DFT results

As measured, TiN (Fm-3m) has a formation enthalpy of -338 kJ/mol (rock-salt (B1), 293 K). Calculations on rock salt TiN with GGA-PBE (remark: doubtful: it includes the strain energy of another functional's geometry) yield a ΔEf of -1.7 eV/atom. Calculations on AuAg₃ [C2/m] with LDA yield a ΔEf of 0.0 eV/atom. Calculations on a two-dimensional crystal of MoReS₂Se₂ [Cm] (layer count 1) with LDA (remark: doubtful: it includes the strain energy of another functional's geometry) yield a ΔEf of -0.6 eV/atom. With GGA-PBEsol, we obtain for HfZrO4 [Pc] a ΔEf of -3.6 eV/atom.